Simulation summary

When hexagonal BeO(11$\bar{2}$0)/orthorhombic Si$_2$N$_2$O(010) is calculated with r2SCAN+rVV10, the work of separation is 2.67 J/m², the shortest distance across is 1.65 Å and the interface dipole is -1.14 eV.
When orthorhombic Nb$_2$C(100)/fcc Cu(111), coincidence cell 3 is calculated with r2SCAN+rVV10, the work of separation is 3.08 J/m², the shortest distance across is 2.06 Å and the contact potential is -1.38 eV.
When orthorhombic CsS(011)/trigonal ZrS$_2$(0001) is calculated with r2SCAN+rVV10, the work of separation is 0.333 J/m², the shortest distance across is 3.46 Å and the interface dipole is -2.49 eV.
We ran r2SCAN+rVV10 on trigonal La$_2$O$_2$S(01$\bar{1}$1)/tetragonal CuGaS$_2$(101) and found that its work of separation is 0.585 J/m², its shortest distance across is 1.94 Å and its interface dipole is -1.17 eV.
We ran r2SCAN+rVV10 on fcc Ag(110)/tetragonal CdSiAs$_2$(101) (remark: this method failed a lab check: work of separation) and found that its work of separation is 1.23 J/m².
When hexagonal TlInS$_2$(0001)/hexagonal WSe$_2$(0001) is calculated with r2SCAN+rVV10, the work of separation is 0.207 J/m², the shortest distance across is 3.55 Å and the interface dipole is 0.0138 eV.
We ran r2SCAN+rVV10 on P63/mcm Sc5Ge3(10-10) on Cmcm ScGe(010) and found that its work of separation is 2.12 J/m², its shortest distance across is 2.75 Å and its contact potential is 0.316 eV.
We ran r2SCAN+rVV10 on R3m CsGeI3(11-20) on P4mm BaTiO3(100) and found that its work of separation is 0.215 J/m², its shortest distance across is 2.93 Å and its interface dipole is -0.499 eV.